DFT results

Interstitial O adjacent to Zn at a substitutional site (O<sub>i</sub>–Zn<sub>Si</sub>) in silicon (Si) (charge -1, spin 1/2, about Cs symmetry, nucleus: Si with 4 Si at 2.32 to 2.37 Å, 2.32 Å from the atom with the most spin, mean of 2 alike) was studied in PBEsol on HSE06 geometries (remark: the isotropic part lacks core polarization), where its isotropic ²⁹Si hyperfine coupling a equals -20.0 MHz and its axial ²⁹Si hyperfine coupling b (A∥ = a + 2b) equals -2.45 MHz.